Crystal; System; Theory; Remark; Calculated mean energy of the minority-spin Te s level in the gap (above the valence band edge) [eV]; Calculated bottom of the minority-spin Te s level in the gap (above the valence band edge) [eV]; Calculated top of the minority-spin Te s level in the gap (above the valence band edge) [eV]; Filling of the minority-spin Te s level in the gap [%]; Share on Te of the minority-spin Te s level in the gap [%]
Te-doped β-Ga2O3 (C2/m, 4.17% of Ga sites substituted, 1.6×10²¹ cm⁻³); ordered array of neutral impurities, 6 nearest-neighbor O, pure host's r2SCAN lattice, local symmetry Cs, spin-orbit coupling neglected; HSE06 on r2SCAN geometries; "not checked against measurements; another form is close in energy, and other methods may prefer it"; 1.58; 1.50; 1.67; 100; 27